Calculated properties

dissociation of adsorbed SiH₄ into adsorbed SiH₃ and H on the Cl-covered, Si-terminated NiSi₂(111) surface (7.8 Cl nm⁻²), simulation cell of 1.15 nm² in the surface plane by harmonic transition-state theory on optB88-vdW//rev-vdW-DF2 (remark: the same calculation in rev-vdW-DF2 missed its lab check on clean surfaces' barriers; the surface itself rearranges; the layer rearranges into a higher form than its reference, and a lower one may exist) -> log10 k_fwd (s⁻¹) at 200 °C -8.6, log10 k_fwd (s⁻¹) at 300 °C -5.3, log10 k_fwd (s⁻¹) at 400 °C -2.9, common logarithm of the rate constant of the back reaction in s⁻¹ per site, at 300 °C and unit coverages 7.0, log10 of the probability of reaction per impinging gas molecule at 300 °C, provided the layer does not block it -16.9
the reaction SiH2Cl2* → SiHCl2* + H* on Si-terminated NbSi2(10-12) precovered with 6.5 Br per nm², 1.53 nm² cell by r²SCAN+rVV10//rev-vdW-DF2 (remark: the same calculation in rev-vdW-DF2 missed its lab check on clean surfaces' barriers; the surface itself rearranges; the layer rearranges into a higher form than its reference, and a lower one may exist; it binds differently on the clean surface) -> TS energy shift, covered minus clean surface, gas-referenced 1.85 eV